Computed values

[DFT (LDA)] tetragonal Mo₂Ni(101) surface [I4/mcm], 7.4 Å film (remark: doubtful: it includes the strain energy of another functional's geometry): surface energy = 3.1 J/m2
[DFT-r2SCAN] orthorhombic ordered Mg₀.₄Cd₀.₂Zn₀.₄Se(100) surface [Imm2], 6.2 Å film: surface energy = 0.5 J/m2